crystal; symmetry; method; result
C2H10BGa; P212121; r²SCAN+rVV10; calculated least direct gap 5.81 eV
Ga2HgRbI8; P-3, No. 147; HSE06; "calculated least direct gap 0.72 eV; calculated band gap with spin-orbit coupling 0.50 eV"
TiZrZn4O8; C2/m, No. 12; r²SCAN; calculated least direct gap 2.48 eV
V5FeO12; P1, No. 1; r²SCAN+U; calculated least direct gap 0.39 eV